* amorphous InGaZnO₄, O atom (neighbours Ga at 1.82 Å (which has 4 O), Zn at 2.01 Å (4 O), In at 2.06 Å (4 O); 2.95 Å from the defect) at an O vacancy (charge +1; the missing O was bonded to 3 In and 1 Ga; nearest metals In at 2.1 Å, In at 2.2 Å, In at 2.3 Å, Ga at 2.3 Å and Ga at 3.3 Å): HSE06 on r²SCAN geometries (remark: not checked against measurements; a learned potential made the glass; it may ionize in a larger cell; this form is never the stable one in HSE06) Fermi contact coupling A_iso of ¹⁷O -34.1 MHz, principal value of A(¹⁷O) with the smallest magnitude -26.0 MHz, ¹⁷O hyperfine coupling Ayy (intermediate-magnitude principal value) -26.1 MHz, principal ¹⁷O HFCC (largest in magnitude) -50.0 MHz